Simulation summary

## Bi6ThO12 (space group P1), (1-10) surface
r²SCAN results
surface energy per unit area: 0.39 J m-2

## MgPtGe (space group Pnma, no. 62)
r²SCAN results
enthalpy of formation: -0.65 eV/atom

## Nd7ThB48 (space group P4/mmm, no. 123)
r2SCAN, from the optical spectrum results
plasma frequency of the conduction electrons: 5.31 eV

## magnesite (MgCO3) (space group R-3c)
rev-vdW-DF2 results
calculated density: 2.97 g/cm³
E_compound − E_competing phases: -156 meV/atom
lab value: density = 3 g/cm³ (magnesite, 288 to 293 K)

## schafarzikite-type MgSb2O4, temperature: 300
r²SCAN results
highest principal lattice thermal conductivity (LTC) at 300 K from an r2SCAN phonon BTE calculation: 6.43 W/mK
isotopically pure average lattice thermal conductivity at 300 K (r2SCAN, BTE): 4.64 W/mK
fractional four-phonon contribution to the inverse lifetime of heat-carrying phonons at 300 K from Boltzmann transport theory at the r2SCAN level: 12.4 %
MFP below which phonons contribute 50% of κ_lat at 300 K (r²SCAN, BTE): 31.0 nm
aa component of the lattice thermal conductivity tensor at 300 K (BTE with r2SCAN force constants): 3.63 W/mK
lattice contribution to the thermal conductivity along b at 300 K (Boltzmann transport, r2SCAN meta-GGA): 3.63 W/mK

## Ru2MnGe (space group Fm-3m)
r²SCAN results
rigidity modulus: 127 GPa
elastic modulus: 324 GPa

## Ag2ZnSnS4 (space group Pmn21, no. 31)
r2SCAN+rVV10 results
calculated energy gap: 0.79 eV

## Co2Pt (space group Immm), (051) surface
r²SCAN results
surface energy per unit area: 1.97 J m-2

## Hf2O3 (space group P-4m2)
r²SCAN results
ρ(300 K) for 8 nm × 8 nm wire from r2SCAN: 138.7 μΩ-cm

## TlCuTeS3 (space group P213)
r2SCAN+rVV10 results
bulk modulus B: 14 GPa

## Rb2Ba2Mg7Ga4F24 (space group Fd-3m)
r²SCAN results
r2SCAN full-QHA average linear CTE at 300 K: 24.5 ppm/K
proportion of the positive part of the thermal expansion coefficient α at 300 K cancelled by phonons with Grüneisen parameter γ < 0, from the r2SCAN functional: 0.00 %

## BeGeO3 (space group Aem2, no. 39)
r²SCAN results
bulk modulus B: 90 GPa

## BaCu2SnSe4 (space group Ama2, no. 40)
r2SCAN+rVV10 results
bulk modulus B: 44 GPa

## Pb2ZnO3 (space group Cmc21, no. 36)
r²SCAN results
calculated Kane energy parameter of the lowest vertical band-to-band transition: 1.56 eV

## HgGa2SiAs4 (space group I-42m, no. 121)
r²SCAN results
calculated density: 5.93 g/cm³
E_compound − E_competing phases: 27 meV/atom
atomisation energy per atom: 3.03 eV/atom

## Ca3La7Ce3N13 (space group Cm, no. 8)
HSE06 results
calculated energy gap: 1.49 eV

## L12-ordered AgAu3
r²SCAN results
rigidity modulus: 23 GPa
elastic modulus: 66 GPa

## ScW4C5 (space group P63/mmc), (0001) surface
r²SCAN results
electron work function: 3.13 eV

## Ti2PoO6 (space group C2/m, no. 12), (1 0 -1)-oriented surface
r²SCAN results
ionization potential (IP): 6.34 eV

## NaAl(CN2)2 (space group Pnma, no. 62)
r2SCAN+rVV10 results
bulk modulus B: 53 GPa

## In(TeO3)Br (space group Pmn21, no. 31)
r²SCAN results
net magnetization: 0.00 Bohr magnetons per atom

## CsKHfO3 (space group Pnma, no. 62)
r²SCAN results
enthalpy of formation: -2.71 eV/atom

## Mg2RuPtIn2 (space group P42/nnm, no. 134), (1 1 0)-oriented surface
r²SCAN results
electron work function: 3.75 eV

## Zn2AuAlSe4 (space group I-42m, no. 121), carriers: electrons
full matrix elements in PBEsol, on HSE06's bands results
full-matrix-element electron mobility: 760 cm²/Vs

## Cu2CdSiS4 (space group Pc), (011) surface
r²SCAN results
remark: may be polar
surface energy per unit area: 0.36 J m-2

## Cr4Ti5GeO18 (space group P-1)
HSE06, on the structure from r2SCAN+U results
clamped-ion dielectric permittivity ε(∞): 5.30

## ordered HfTe0.5Se1.5 (space group Pm, no. 6)
r²SCAN results
enthalpy of formation: -1.43 eV/atom

## KSbTe2 (space group R-3m, no. 166), temperature: 600, bands: hse06, doping: 21
Boltzmann transport at a constant relaxation time (r2SCAN's bands fitted to HSE06's, with spin-orbit coupling) results
p-type PF_max (600 K, τ = 10 fs): 68.4 μW/(cm K²)
maximum p-type power factor along the best axis at 600 K (τ = 10 fs): 99.7 μW/(cm K²)
peak σS² along the most favourable axis relative to σS² along the least favourable axis at equal p-type doping (600 K): 17.3

## NaB3Se5 (space group Pna21, no. 33)
DD-r2SCANH with spin-orbit coupling results
calculated energy gap: 3.83 eV

## Sr2CaTi3Pd6Sb6 (space group P-3m1, no. 164)
r²SCAN results
bulk modulus B: 77 GPa

## Hf2Zr2Os2PdPtSb4 (space group C2), (12-1) surface
r²SCAN results
remark: may be polar
surface energy per unit area: 1.71 J m-2

## AgMgAuSiTe4 (space group I-4), temperature: 600, bands: hse06, carriers: electrons, doping: 19
strained cells' stresses (r2SCAN+rVV10) results
longitudinal modulus used as AMSET input: 69 GPa